DFT results

[LAK with a full core hole on r²SCAN geometries] InGaZnO4 (amorphous, low density, 5.24 g/cm³), O atom (neighbours Ga at 1.85 Å (which has 4 O), Zn at 1.91 Å (3 O), Zn at 2.06 Å (4 O), Zn at 2.08 Å (3 O); 3.04 Å from the defect) at an O vacancy (charge 0; the missing O was bonded to 1 Ga and 3 Zn; nearest metals Ga at 1.6 Å, Zn at 1.7 Å, Zn at 2.5 Å, Zn at 2.6 Å and Zn at 3.7 Å), 1 eV smearing, energy calibration from the experimental ZnO peak position (remark: not checked against measurements; a learned potential made the glass): O K-edge XAS peak cross-section (1st of 3 peaks) = 0.70 Mb, X-ray absorption cross-section σ at the 2nd of 3 O K-edge peaks = 1.29 Mb, O K-edge XANES intensity at the top of peak 3 of 3 (as a cross section) = 0.45 Mb